Computed values

Within r2SCAN+rVV10, vacancy-compensated Ag-doped ZrO2 in the antipolar Pbca structure, 6.25% Ag on cation sites, 4.69% V_O on O sites (stress-free, one quasi-random Zr30Ag2O61 cell) (remark: not checked against measurements) is found to have an energy relative to the monoclinic phase of 18.1 meV per formula unit.